Simulation summary

rutile (TiO₂), Ir atom occupying a Ti lattice site by DD-RSH-CAM (remark: spin-orbit coupling matters here, and is left out; less sure for a partly filled d or f shell) → transition level ε(0/-) measured from the VBM 2.19 eV, transition level ε(0/-) measured down from the CBM 1.89 eV
clean Cu(111), reaction CoCp2 → C10H9Co* + H* (by C-H scission; CoCp2 = bis(cyclopentadienyl)cobalt), simulation cell cross-section 0.88 nm² by optB88-vdW//r2SCAN+rVV10 (remark: r2SCAN+rVV10 missed its lab check on barriers) → barrier height measured from the adsorbed state 1.15 eV, apparent barrier (transition state vs. separated reactants) 0.01 eV
clean Ru(0001), band of the rock of CH3 bonded to N (mixed with the antisymmetric deformation of CH3 bonded to N; the highest in wavenumber of 4 such; 4 modes per cell) at the reacting site after the step Hf(NMe2)4 → Hf(NMe2)3* + NMe2*, supercell cross-section 1.0 nm² by rev-vdW-DF2 (remark: not checked against measurements; the product may have lower forms) → infrared intensity per cell for polarization perpendicular to the surface 9.2 km/mol
clean alpha-Al₂O₃ (0001), ordered monolayer of the thiol C8H18S (R-SH → RS* + H*, R = octyl, H* on a surface anion), coverage 2.56 molecules nm⁻², 1 per surface cell by optB88-vdW on rev-vdW-DF2 geometries (remark: this kind of calculation missed its lab check; such changes were mostly too negative) → work function shift ΔΦ on coating (vacuum-level step, excluding band bending) 1.09 eV
amorphous SiOC (9 at.% C, no H, modeled as Si₄₂C₁₀O₆₄), one N2 molecule, single-cell bottleneck in a ring containing 7 silicon and 7 oxygen atoms, center-to-nearest-atom distance 2.31 Å in the pristine glass, closest approach 2.52 Å between N and O by rev-vdW-DF2 on r2SCAN+rVV10 geometries (remark: not checked against measurements; the glass is a bond-switching model; for the intact gas, which may also react with the glass) → overall permeation barrier along the optimal minimum-energy path (MEP) through the glass, referenced to the isolated gas species 0.90 eV, activation energy for diffusion, from the most stable site to the top of the easiest path through the glass 1.19 eV
OH⁻-mediated Si–O bond breaking with N(CH₃)₄⁺ participation in the SiO₂ model compound Si(OSiH₃)(OH)₂-OSiH₃ in water, associative route in 1 M pre-associated etchant with 3 extra explicit solvent waters by B3LYP-D4/C-PCM (remark: this method missed its lab check) → increase in Gibbs energy at 25 °C across the pair of points setting the barrier in ωB97M-V 80.6 kJ mol⁻¹
polar orthorhombic (Pca21) ZrO2 with Mg on 3.12% of the cation sites and compensating vacancies on 1.56% of the O sites, clamped to the polar phase's (001) plane at +2% biaxial strain, in its own lowest orientation, one quasi-random Zr31MgO63 cell by r2SCAN+rVV10 → unit-cell volume per cation site 34.63 Å3, mean in-plane stress (tensile positive) 5.6 GPa
aqueous Sn(OH)₃-OSn(OH)₃ + F⁻ reaction (Sn–O cleavage, SnO₂ cluster model), 1 further explicit water, etchant at 1 mol/L, a path on which the metal first binds the new group by ωB97M-V/C-PCM//B3LYP-D4 (remark: this method missed its lab check; the metal has fewer neighbors than in many solids, so may react far more easily than its film; the metal may hold too few waters; with so few waters the separated reactants lie too high, so the etchant seems too reactive; ωB97M-V's barriers on metals are below measured ones; forms with a further bridge, which can be much lower, were left out) → effective activation Gibbs energy at 25 °C (maximum rise above the lowest preceding minimum, reactants included) 75.5 kJ mol⁻¹, log10 of the per-bond transition state theory rate in s⁻¹ at 25 °C in 1 M etchant -0.4
fluorinated (110) surface of rutile SnO₂ bearing 9.3 F atoms per nm², ligand transfer F* + BCl3 → Cl* + BFCl2, which hands Cl to a top Sn atom (originally bonded to 5 O and 1 F), 1.29 nm^2 surface supercell by rev-vdW-DF2//r2SCAN+rVV10 (remark: not checked against measurements; sensitive to the slab's thickness) → binding energy of the reactant on the surface before reaction (negative if bound) -0.32 eV, ΔE_rxn (separated reactants → separated products) -0.81 eV, energy change from the separated reactants to the products as adsorbed, desorption not included -1.04 eV, desorption energy of the product molecule 0.24 eV
Si(100)-(2×1), with one H on each dimer atom, after replacing 6.8 H per nm² by Cl, 1.18 nm² cell by rev-vdW-DF2//r2SCAN+rVV10 (remark: r2SCAN+rVV10 missed its lab check on level shifts) → ΔE_vac vs. the unmodified surface (referenced to the potential deep in the slab) 1.02 eV
the gas-phase reaction Se(OEt)2 → Se(OH)(OEt) + C2H4 by ωB97M-V//PBE0-D3(BJ) (remark: not checked against measurements) → enthalpy of activation at 298 K (one step) 248.9 kJ mol⁻¹, one-step Gibbs energy of the transition state relative to the reactants at 298 K and 1 bar 246 kJ mol⁻¹, one-step Gibbs energy of the transition state relative to the reactants at 500 K and 1 bar 244 kJ mol⁻¹, one-step Gibbs energy of the transition state relative to the reactants at 700 K and 1 bar 241 kJ mol⁻¹
GaN, P atom occupying a N lattice site neighboring the H interstitial, charge -1, Cs symmetry, atom: the defect's H, with 3 Ga as neighbours by DFT (r2SCAN) → single-atom spring constant k_max along the stiffest direction with all other atoms clamped 11.9 eV/Å², middle eigenvalue of the on-site force-constant matrix with all other atoms held fixed 6.64 eV/Å², self-force constant along the softest principal axis with the rest of the lattice frozen 5.26 eV/Å², harmonic ZPE(H) − ZPE(D) 78 meV
H₂ adsorbate on PtSi(011) with Si termination, indexed with axes b < a < c by rev-vdW-DF2 → H-H bond length of the adsorbed species 0.75 Å
amorphous multicomponent oxide with In, Ga and Zn cations in a mole ratio of 2:1:2, Zn atom (with a share of the trapped electrons; neighbours O at 1.97, 1.99 and 2.43 Å; nearest metal Zn at 2.42 Å; 3.52 Å from the defect) at interstitial H (charge -1; as a hydroxyl; nearest metals Zn at 2.6 Å, In at 2.7 Å, In at 2.7 Å, In at 2.8 Å and Zn at 3.0 Å) by LAK on r2SCAN geometries (remark: such values missed their lab check; a learned potential made the glass; metals trap two of the electrons, and in HSE06 such forms are almost never as stable as charge +1; includes a lasting rearrangement of the glass; the sign means little, as η is near 1) → ⁶⁷Zn quadrupole coupling C_Q (eQV_zz/h) 32.4 MHz, EFG tensor asymmetry 0.87
gas-phase reaction HfCl4 + cyclo[OSiH2OSiH2] → Hf(OSiH2OSiH2Cl)Cl3, second reactant: a molecular model of a siloxane ring of two Si; surface modeled: silica by ωB97X-D3(BJ) (remark: the new group bends back onto the metal, which a surface may not allow) → Hf···Cl distance for the cleaved bond in the product 2.95 Å, residual Hf···Cl Mayer bond order in the product after cleavage of that bond 0.22, r(Hf–O) for the bond formed in the product 1.92 Å, Mayer's bond order for the new hafnium-oxygen bond in the reaction product 1.04, r(Si–Cl) for the bond formed in the product 2.09 Å, Mayer's bond order for the new silicon-chlorine bond in the reaction product 0.99
a free-standing (211) film of 2 cation layers cut from antipolar orthorhombic (Pbca) HfO2, indexed on a 10.0 × 5.2 × 5.0 Å cell, bare by one-shot HSE06 on r2SCAN+rVV10 orbitals and geometries (remark: not checked against measurements; the k-mesh can miss a band edge) → energy from the valence band maximum to the vacuum level (average of both surfaces) 7.67 eV, mean of the top- and bottom-surface EAs 2.15 eV, theoretical bandgap energy (counting any surface states) 5.5 eV
tungsten–thallium neutral-atom pair in isolation, lowest potential curve found, separated-atom asymptote set to zero by scalar-relativistic LDA (remark: not checked against measurements; lacks spin-orbit coupling, which matters here) → pair potential V(r) at r = 2 Å 3.128 eV, pair potential V(r) at r = 2.2 Å -0.256 eV, pair potential V(r) at r = 2.4 Å -1.858 eV, pair potential V(r) at r = 2.6 Å -2.484 eV
Cu₂O (space group Pn3̄m), La atom occupying a Cu lattice site by hybrid DFT (HSE06) (remark: a further charge may be stable) → maximum stable charge state 2 e, lowest thermodynamically stable charge state 0.00 e
aqueous transformation of the reactants H₂O₂ and Zn(OH)(OIn(OH)₂(H₂O))(H₂O)₂ into the products Zn(OH)(OOH)(H₂O)₂ and In(OH)₃(H₂O), 1 molar in pure water, molecules treated as undissociated, explicit solvent omitted by r2SCAN-D4/SMD//B3LYP-D4 (remark: checked against only a few measurements) → Gibbs free energy of reaction at 25 °C 65.6 kJ mol⁻¹
amorphous InGaZnO4, O atom (bonded to 1 In, 1 Ga and 2 Zn; 3.95 Å from the defect) at an O vacancy holding one H (charge +1; as H on metal; the missing O was bonded to 1 In, 1 Ga and 2 Zn; nearest metals Ga at 1.9 Å, Zn at 2.3 Å, Zn at 2.4 Å, In at 2.5 Å and Zn at 3.2 Å) by HSE06 on r2SCAN geometries (remark: such values missed their lab check; a learned potential made the glass; the sign means little, as η is near 1) → C_Q(¹⁷O) 3.29 MHz
gas-phase reaction Zr(NHtBu)(OMe)3 → Zr(NH2)(OMe)3 + Me2C=CH2 by transition-state theory on PBE0-D3(BJ) (remark: not checked against measurements) → log10(k∞/s⁻¹) at 200 °C -17.7, log10(k∞/s⁻¹) at 300 °C -12.2, log10(k∞/s⁻¹) at 400 °C -8.3
single Au atom on freestanding 1H-WS₂ monolayer with two adjacent S column vacancies (four S atoms missing) by r2SCAN+rVV10 (remark: not checked against measurements) → out-of-plane migration barrier through the layer from the landing site 2.91 eV
SiO₂ on polar-face GaN, Ga atom (bonded to 3 O at 1.81 to 1.90 Å and 1 N at 2.03 Å; 5.4 Å from the defect's centre; 1.2 Å into the amorphous SiO2 from the interface at the N face (000-1) of GaN) at interstitial H (charge +1; 2.4 Å into the amorphous SiO2 from the interface at the N face (000-1) of GaN) in a stack by hybrid DFT (HSE06) (remark: one small model of the interface) → IAO partial charge on Ga in the ground state 1.16 e
beta-Si₃N₄ (space group P6₃/m), Mg atom occupying a Si lattice site, charge -1, Cs symmetry, local vibrational mode: the highest of 3, mostly of atoms other than the defect's Mg by RPBE at r2SCAN's lattice → harmonic vibrational wavenumber 1202 1/cm